formula & symmetry & case & functional & remark & highest phonon wavenumber at q = 0 (without LO–TO splitting) [cm^-1] \\
\hline
Sc2NiAs & No. 38 & under biaxial strain of -1% in the (001) plane & r²SCAN & without LO-TO splitting & 267 \\
PtAlF6 & No. 12 & - & rVV10 & without LO-TO splitting & 633 \\
TaVMoIr & F-43m & - & PET-OMat-S (machine-learned potential) & without LO-TO splitting & 218 \\
Sr3NbSn2O9 & P-3m1 & - & HISS & doubtful: the run may have ended in a false, metastable or unconverged electronic or spin state; without LO-TO splitting & 867 \\
Cd2Zn3S2Te3 & R3m & - & GGA-PBEsol & without LO-TO splitting & 311 \\
TiIr5P & P4/mmm & on the lattice of TiPt5P & GGA-PBEsol & without LO-TO splitting & 306 \\
In5Sb3Se3 & No. 25 & - & PET-MAD-S 1.6 (machine-learned potential) & without LO-TO splitting & 235 \\
HfNb5 & No. 65 & under 7.5 GPa pressure & GGA-PBEsol & without LO-TO splitting & 222 \\
NiZnF4 & I-4 & - & GGA-PBEsol & without LO-TO splitting & 532 \\
cubic antiperovskite Mg3NSb & - & under 2 GPa pressure & GGA-PBEsol & without LO-TO splitting & 476 \\
SnCl3 & No. 12 & - & rVV10 & without LO-TO splitting & 352 \\
montroydite (HgO) & No. 62 & shear strain of +1.12% between the [100] and [001] directions & HSE06+D3 & without LO-TO splitting & 620 \\